Computed values

rev-vdW-DF2 gives CpH adsorbed on Si-terminated CoSi2(111) (remark: this method missed its lab check on binding energies) a G_ads (harmonic), 10 Pa, 200 °C of 0.36 eV, a G_ads (harmonic), 10 Pa, 300 °C of 0.66 eV and a G_ads (harmonic), 10 Pa, 400 °C of 0.94 eV.
CCSD(T)//PBE0-D3(BJ) gives the gas-phase reaction Zn(C2H5)F → ZnHF + C2H4 (remark: not checked against measurements) an enthalpy change for the reaction at 298 K of 111.4 kJ/mol.
PBEsol on rescaled r²SCAN geometries gives a substrate-free layer, 1.41 nm thick, parallel to the (110) plane of niobium metal (Im-3m, No. 229) (6 atomic layers, 300 K, current along [001]) (remark: not checked against measurements) a G_ball/W (ΔEF = -0.2 eV) of 34.1 G₀/nm, a G_ball/W (ΔEF = -0.1 eV) of 32.5 G₀/nm, a G_ball/W (ΔEF = +0.1 eV) of 28.7 G₀/nm and a G_ball/W (ΔEF = +0.2 eV) of 26.3 G₀/nm.
rev-vdW-DF2 predicts that the reaction Cu(cod)* → Cu(cyclo[CCH2CH2CHCHCH2CH2CH])* + H* on Al-terminated θ-CuAl2(001) (cod: 1,5-cyclooctadiene) (remark: this method puts whole depositions too far uphill; the surface itself rearranges) has a reaction energy with each species adsorbed separately of 0.32 eV.
r²SCAN+rVV10 predicts that O-doped wurtzite Ga0.75Sc0.25N with O on 6.25% of anion sites and charge-compensating vacancies on 2.08% of cation sites (stress-free, one quasi-random Ga35Sc12N45O3 cell) has a mean Z*⊥(Ga), perpendicular to c of 2.69 e, a mean Born dynamical charge of Ga along [0001] or [001] (c axis) of 2.77 e, a mean Z*⊥(Sc), perpendicular to c of 3.05 e, a mean Born dynamical charge of Sc along [0001] or [001] (c axis) of 3.35 e, a mean Z*⊥(N), perpendicular to c of -2.76 e and a mean Born dynamical charge of N along [0001] or [001] (c axis) of -2.85 e.
PBEsol + defect scattering theory predicts that the Al self-interstitial (Al_i) in AuAl (P2_1/m, No. 11) (cell with β = 92°) (remark: not checked against measurements) has an orientationally averaged specific residual resistivity (dilute limit) of 8.03 μΩ cm per at.%.
DLPNO-CCSD(T)/CBS//B3LYP-D4 plus ωB97M-V/SMD solvation predicts that the aqueous cleavage of the Ge-Ge bond of GeH3-GeH3 (a cluster model of germanium) by HF (3 further explicit waters, etchant at 1 mol/L, direct path with no adduct) (remark: this method missed its lab check; the change with temperature is unreliable; ωB97M-V's barriers for Ge and SiGe are far above those from measured etch rates) has a log10 of the pseudo-first-order Eyring rate constant per bond in s⁻¹ at 80 °C and 1 mol/L etchant of -13.7.
DD-PBE0 on r²SCAN geometries gives interstitial Ga in a-SiCN:H with 39 at.% H (charge +2, Fermi level at mid-gap, mean over cells' lowest sites) (remark: not checked against measurements; the glass is a bond-switching model; charge or spin leaves the guest in some cells; an electronic state is unsure; this method may prefer other sites) a solution energy referenced to the isolated Ga atom of 1.07 eV.
HSE06 gives a near-interfacial (V_O + Cl) defect in the a-Al2O3/bixbyite In2O3(001) heterostructure (1.9 Å into the amorphous Al2O3 from interface 1) (remark: one site in one model; shallow levels aren't counted) a charge state stable throughout the bixbyite In2O3 bandgap of 1 e.
harmonic transition-state theory on RPBE//rev-vdW-DF2 gives SiH3Cl* → SiH2Cl* + H* on Ni/Si-terminated NiSi(111) (remark: the saddle is mainly another motion than the bond's breaking; the reactant is unbound in this method, so this means little) a log10(k1/s⁻¹), forward step, T = 200 °C of 8.8, a log10(k1/s⁻¹), forward step, T = 300 °C of 9.3 and a log10(k1/s⁻¹), forward step, T = 400 °C of 9.6.
HSE06 on r²SCAN geometries gives diamond-structure Si (Fd-3m) in which B replaces 1.56% of the atoms (N_B = 7.7×10²⁰ cm⁻³) (periodic array of neutral dopants, at the undoped r2SCAN lattice, no spin-orbit coupling) (remark: not checked against measurements) a number of free holes contributed by each dopant atom of 1 and a computed undoped host band gap of 1.142 eV.
rev-vdW-DF2 predicts that the reaction CHCHC(C)O* + O* → CCHC(C)O* + OH* on the Ru(10-15) surface (remark: not checked against measurements) has a reaction energy with each species adsorbed separately of 0.03 eV.